Simulation summary

1. amorphous In-Zn oxide (In:Zn = 1:2), O atom (bonded to 2 In and 2 Zn; 3.48 Å from the defect) at an O vacancy (charge +2; the missing O was bonded to 2 In and 2 Zn; nearest metals In at 2.2 Å, Zn at 2.2 Å, In at 2.3 Å, Zn at 2.8 Å and Zn at 3.4 Å): LAK on r2SCAN geometries (remark: such values missed their lab check; a learned potential made the glass) quadrupole coupling C_Q of ¹⁷O 1.74 MHz
2. amorphous InGaZnO4 cooled from the melt at 3 K/ps, O atom (bonded to 1 In and 2 Ga; to 2 In and 1 Ga without the defect; 2.87 Å from the defect) at an O vacancy holding two H (charge +2; as one H on metal and a hydroxyl; the missing O was bonded to 2 In and 2 Zn; nearest metals In at 2.1 Å, In at 2.1 Å, Zn at 2.2 Å, Zn at 2.5 Å and Ga at 3.4 Å): LAK on r2SCAN geometries (remark: such values missed their lab check; a learned potential made the glass) quadrupole coupling C_Q of ¹⁷O 4.38 MHz
3. non-crystalline In-Ga oxide of metal composition In:Ga = 1:5, O atom (bonded to 3 Ga; 3.92 Å from the defect) at an O vacancy (charge +2; the missing O was bonded to 3 Ga; nearest metals Ga at 1.6 Å, Ga at 2.0 Å, Ga at 2.1 Å, In at 2.9 Å and Ga at 3.6 Å): LAK on r2SCAN geometries (remark: such values missed their lab check; a learned potential made the glass) quadrupole coupling C_Q of ¹⁷O 5.91 MHz
4. amorphous oxide with a metal composition of In:Ga:Zn = 3:1:1, O atom (bonded to 1 In and 3 Zn; 3.63 Å from the defect) at interstitial H (charge -1; as a hydroxyl; nearest metals Ga at 2.4 Å, Ga at 2.4 Å, In at 3.0 Å, In at 3.0 Å and Zn at 3.3 Å): LAK on r2SCAN geometries (remark: such values missed their lab check; a learned potential made the glass; metals trap two of the electrons, and in HSE06 such forms are almost never as stable as charge +1; includes a lasting rearrangement of the glass) quadrupole coupling C_Q of ¹⁷O -1.53 MHz